Computed values

Formula & Symmetry & Case & Theory & Remark & Result & experiment \\
\hline
CuSnO$_2$ & P4mm & - & DFT (LDA) & doubtful: it relaxed to a cell whose proportions differ from the given one's by over 8% & lowest Γ-point phonon frequency excluding acoustic modes (imaginary reported as negative) 158.1 1/cm & - \\
ZrSiO4 & P21212 & on the lattice of GeSiO4 & DFT-PBEsol & - & lowest Γ-point phonon frequency excluding acoustic modes (imaginary reported as negative) -109.0 1/cm; direction-averaged optical dielectric constant 4.694; direction-averaged n(0) 2.167 & unstrained ZrSiO4 (phase not stated): electronic permittivity 3.8 (from refractive index squared); unstrained ZrSiO4 (zircon, I41/amd): refractive index 1.923 (at 589.3 nm, 293 K) \\
ScAgZr$_2$O$_6$ & I-42m & - & PET-OMat-S (machine-learned potential) & - & lowest Γ-point phonon frequency excluding acoustic modes (imaginary reported as negative) -227.2 1/cm & - \\
CrSi2 & P6422 & -2.25% biaxial strain in the (0001) plane & DFT-PBEsol & - & lowest Γ-point phonon frequency excluding acoustic modes (imaginary reported as negative) 209.9 1/cm & - \\
WC-type niobium mononitride & - & - & PET-MAD-S 1.6 (machine-learned potential) & - & lowest Γ-point phonon frequency excluding acoustic modes (imaginary reported as negative) 501.9 1/cm & - \\
Ni$_2$Pd & P-3m1 & - & EAM (force field) & - & lowest Γ-point phonon frequency excluding acoustic modes (imaginary reported as negative) 83.97 1/cm & - \\
Na$_2$MgSn & P6$_3$/mmc & +1% uniaxial strain along [0001] & MACE-MPA-0+D3(BJ) (machine-learned potential) & - & lowest Γ-point phonon frequency excluding acoustic modes (imaginary reported as negative) 53.50 1/cm & - \\
In4GaAlN6 & P3m1 & - & DFT-r2SCAN & - & lowest Γ-point phonon frequency excluding acoustic modes (imaginary reported as negative) 51.90 1/cm & - \\
AgO4I & I-42m & - & MACE-MPA-0+D3(BJ) (machine-learned potential) & - & lowest Γ-point phonon frequency excluding acoustic modes (imaginary reported as negative) 59.81 1/cm & - \\
ordered Sn$_{0.5}$Ge$_{0.5}$Se$_2$ & - & sheet & DFT-PBEsol & - & lowest Γ-point phonon frequency excluding acoustic modes (imaginary reported as negative) 65.36 1/cm & - \\
rutile stannic oxide & - & +0.5% biaxial strain in the (001) plane & DFT-PBE & - & lowest Γ-point phonon frequency excluding acoustic modes (imaginary reported as negative) 114.0 1/cm & - \\
ZrAlB$_4$ & Pmmm & +1% biaxial strain in the (001) plane & DFT (LDA) & - & lowest Γ-point phonon frequency excluding acoustic modes (imaginary reported as negative) 142.3 1/cm & - \\
PdNi$_3$Ge$_4$ & Pm & - & PET-OMat-S (machine-learned potential) & - & lowest Γ-point phonon frequency excluding acoustic modes (imaginary reported as negative) 92.74 1/cm & - \\
TiNbSe$_4$ & P-4m2 & - & MACE-MPA-0 (machine-learned potential) & - & lowest Γ-point phonon frequency excluding acoustic modes (imaginary reported as negative) 10.85 1/cm & - \\
ordered Si$_{0.5}$Sn$_{0.5}$ & P6$_3$mc & -0.5% biaxial strain in the (0001) plane & TPSS & - & lowest Γ-point phonon frequency excluding acoustic modes (imaginary reported as negative) 44.56 1/cm & - \\
Ti6CN5 & C2/m & - & PET-OMAD-S (machine-learned potential) & - & lowest Γ-point phonon frequency excluding acoustic modes (imaginary reported as negative) 226.6 1/cm & - \\